Computed values

Within PBEsol on HSE06 geometries, vanadium at an interstitial site in diamond cubic silicon in Fd-3m (charge +2, spin 3/2, about Td symmetry, nucleus: Si with 4 Si at 2.34 to 2.35 Å, 4.82 Å from the atom with the most spin, mean of 4 alike) is found to have a spin density integrated over the atom's Voronoi cell of 0.021 electrons.
Within PBEsol on HSE06 geometries, Mo_Hf in monoclinic hafnium oxide in P2_1/c (charge -1, spin 3/2, about C1 symmetry, nucleus: Mo with 6 O at 2.02 to 2.24 Å, part of the defect and with the most spin) is found to have a spin density integrated over the atom's Voronoi cell of 2.289 electrons.
B on Si's site next to interstitial H in 4H-SiC in P63mc (4H polytype, charge -1, spin 1/2, on the hexagonal site of Si, about C3v symmetry, nucleus: Si with 4 C at 1.88 to 1.89 Å, 4.77 Å from the atom with the most spin, mean of 3 alike) was studied in PBEsol on HSE06 geometries, where its spin density integrated over the atom's Voronoi cell equals 0.003 electrons.